{"formula": "amorphous oxide with a metal composition of In:Ga:Zn = 2:3:1", "case": "O atom (bonded to 2 In and 1 Ga; 2.25 Å from the defect) at an O vacancy holding two H (charge +2; as one H on metal and a hydroxyl; the missing O was bonded to 2 In, 1 Ga and 1 Zn; nearest metals Ga at 1.8 Å, In at 2.2 Å, Zn at 2.5 Å, In at 2.5 Å and In at 3.6 Å)", "xc": "HSE06 on r2SCAN geometries", "remark": "such values missed their lab check; a learned potential made the glass", "C_Q(¹⁷O) [MHz]": 5.69}
{"formula": "silicon–lanthanum neutral-atom pair in isolation", "case": "collision: head-on, energy: CM frame, electronic state: lowest found", "xc": "scalar-relativistic CCSD(T)", "remark": "not checked against measurements; less sure, as one determinant describes the pair poorly", "distance of closest approach r0 at E = 1 eV [Å]": 1.929, "distance of closest approach r0 at E = 3 eV [Å]": 1.835, "distance of closest approach r0 at E = 10 eV [Å]": 1.648, "distance of closest approach r0 at E = 30 eV [Å]": 1.415}